Cu (space group Fm-3m), H migration by the interstitial mechanism, at the highest saddle for diffusion in three dimensions, H next to 3 Cu by r2SCAN => shortest H-Cu interatomic distance 1.60 Å, distance from H to the nearest ideal Cu lattice site 1.46 Å, site-to-site distance d for the H jump 1.55 Å